DFT results

Task: estimate the DD-RSH-CAM result for MgS2O7 [P21].
Answer: calculated band gap 11.44 eV

Task: estimate the GGA-PBE result for B2 ZnAu [Pm3̄m].
Answer: D_calc 13.47 g cm⁻³, energy above the convex hull of competing phases 8 meV atom⁻¹, E_coh per atom 2.29 eV/atom and DOS at the Fermi level 0.25 per eV per atom

Task: estimate the r²SCAN+U result for CaTi2O4 [Cmcm].
Answer: D_calc 4.28 g cm⁻³ and energy above the convex hull of competing phases -65 meV atom⁻¹

Q: What does r²SCANh give for Cu2Pd3F10 [P21/c]?
A: The mean atomic volume is 12.8 Å3/atom.

Q: What does r²SCAN+rVV10 give for BiAuRb [Imma]?
A: The formation energy is -0.35 eV/atom.

Q: What does HSE give for NaCuS [Cmme]?
A: The mean atomic volume is 19.0 Å3/atom.

Task: estimate the r²SCAN+U result for Ni₂K₅F₁₂ [R3m].
Answer: D_calc 2.94 g cm⁻³

Task: estimate the r²SCAN result for Ca₃Ba₃Sb₄ [Pmc2₁].
Answer: total magnetic moment per atom 0.00 μB per atom